Calculated properties

| Crystal | Case | Theory | Remark | Result |
|---|---|---|---|---|
| Mg/Zr co-substituted AlN in the layered hexagonal phase, kept flat, with cation-site fractions of 16.7% and 16.7%, respectively | clamped to the wurtzite phase's (0001) plane at 0% biaxial strain, one quasi-random Al32Mg8Zr8N48 cell | HSE06 on r²SCAN+rVV10 geometries | this method missed its lab check | theoretical band gap (counting any defect levels) 1.7 eV |
| SnSSe stacked AbC AcB on a ZrSe₂ layer, its Se side down and S side up (Se-Sn-S) | sites lettered from the bottom, anions in capitals, strained to a common lattice | r²SCAN+rVV10 | not checked against measurements | theoretical band gap 0.7 eV |
| antipolar orthorhombic (Pbca) HfO2 with Ti on 6.25% of the cation sites | clamped to the polar phase's (001) plane at +1% biaxial strain, in its own lowest orientation, one quasi-random Hf30Ti2O64 cell | DFT-LDA | not checked against measurements | theoretical band gap (counting any defect levels) 3.0 eV |
| AbA Ba-stacked BP on WSSe, with the WSSe atomic planes S, W, Se from the bottom up | sites lettered from the bottom, anions in capitals, strained to a common lattice | HSE06 on r²SCAN+rVV10 geometries | not checked against measurements | theoretical band gap 1.3 eV |
| ZrS₂ monolayer on a polar single-layer CuBiP₂S₆ substrate | √3×√3 on 1×1 cells, rotated by 30°, the polar layer strained to fit, the polar layer's dipole away from ZrS2, which lies on its side without the Cu | HSE06 on r²SCAN+rVV10 geometries | not checked against measurements | theoretical band gap 1.8 eV |
| lithium-doped Hf₀.₅Zr₀.₅O₂, antipolar orthorhombic phase (Pbca), 6.25% of cation sites doped, 4.69% of oxygen sites vacant as compensation | stress-free, one quasi-random Hf15Zr15Li2O61 cell | DFT (PBEsol) | not checked against measurements | theoretical band gap (counting any defect levels) 3.8 eV |
| bilayer of GaSe-type GaInS2 (S-Ga-In-S from the bottom) on GaSe-type GaInS2 (S-In-Ga-S from the bottom) in AbbA BaaB stacking | sites lettered from the bottom, anions in capitals | HSE06 on r²SCAN+rVV10 geometries | not checked against measurements | theoretical band gap 2.5 eV |
| Ca/Sn co-substituted AlN in the layered hexagonal phase, kept flat, with cation-site fractions of 12.5% and 12.5%, respectively | stress-free, one quasi-random Al36Ca6Sn6N48 cell | HSE06 on r²SCAN+rVV10 geometries | this method missed its lab check | theoretical band gap (counting any defect levels) 2.5 eV |